Calculated properties

| compound | symmetry | case | theory | remark | ¹⁷⁷Hf Fermi contact hyperfine interaction [MHz] | ¹⁷⁷Hf anisotropic hyperfine parameter b (A∥ = a + 2b) [MHz] |
|---|---|---|---|---|---|---|
| monoclinic hafnium oxide | P21/c, No. 14 | Cu interstitial neighboring a substitutional N impurity at the O site, charge -1, spin 1/2, on the O site with 4 Hf at a mean 2.20 Å, about C1 symmetry, nucleus: Hf with 7 O at 2.09 to 2.24 Å and 1 Cu at 2.72 Å, 2.72 Å from the atom with the most spin | PBEsol on HSE06 geometries | hardly checked against measurements for such a metal; this charge is never the stable one; the orbital term is left out, and may be large; the isotropic part lacks core polarization | -0.80 | 3.38 |
| HfSiO4 | I41/amd | Si on Hf's site next to Si on Hf's site, charge +3, spin 3/2, about C1 symmetry, nucleus: Hf with 8 O at 2.04 to 2.33 Å, 4.05 Å from the atom with the most spin | HSE06 | the isotropic part lacks core polarization | -9.43 | -0.23 |